crystal & method & remark & result \\
\hline
Mo/Ag(2 ML)/Ru(0001) (single adatom, pseudomorphic film) & r²SCAN+rVV10 & a lower site may have been missed; the adatom is metastable, as it's lower once it enters or rearranges the surface; the added element's arrangement is assumed & shortest distance to an Ag atom at the most stable adsorption site 2.80 angstrom; height h at the preferred adsorption site, above the top atom of the clean surface 2.26 angstrom; net atomic charge from Bader analysis at the most stable site 0.43 e; adatom spin moment magnitude (Hirshfeld) at the preferred adsorption site 4.53 μB \\
single Co atom adsorbed on Ag(111) & r²SCAN+rVV10 & - & closest Ag separation at the diffusion saddle point (lowest-barrier hop) 2.50 angstrom; vertical distance above the clean surface's outermost atom at the saddle of the minimum-barrier hop 1.85 angstrom; q$_{Bader}$(TS), lowest-barrier hop 0.21 e; abs(μ$_{spin}$) on the adatom (Hirshfeld, easiest-hop saddle) 2.16 μB \\
single W adatom on a single pseudomorphic layer of Ag on Pt(111) & GGA-PBEsol & the added element's arrangement is assumed & shortest distance to an Ag atom at the most stable adsorption site 2.67 angstrom; height h at the preferred adsorption site, above the top atom of the clean surface 2.08 angstrom; net atomic charge from Bader analysis at the most stable site 0.38 e; adatom spin moment magnitude (Hirshfeld) at the preferred adsorption site 3.81 μB; energy of the hcp hollow relative to the fcc hollow 0.037 eV \\
a single Ag adatom on two layers of pseudomorphic Ag on W(110) & r²SCAN+rVV10 & the added element's arrangement is assumed & shortest distance to an Ag atom at the most stable adsorption site 2.73 angstrom; height h at the preferred adsorption site, above the top atom of the clean surface 2.01 angstrom; net atomic charge from Bader analysis at the most stable site -0.02 e; adatom spin moment magnitude (Hirshfeld) at the preferred adsorption site 0.00 μB \\
Cu/Ag(2 ML)/Mo(110) (single adatom, pseudomorphic film) & r²SCAN+rVV10 & probably depends on the cell's size; the added element's arrangement is assumed & closest Ag separation at the diffusion saddle point (lowest-barrier hop) 2.48 angstrom; vertical distance above the clean surface's outermost atom at the saddle of the minimum-barrier hop 1.95 angstrom; q$_{Bader}$(TS), lowest-barrier hop 0.05 e; abs(μ$_{spin}$) on the adatom (Hirshfeld, easiest-hop saddle) 0.00 μB \\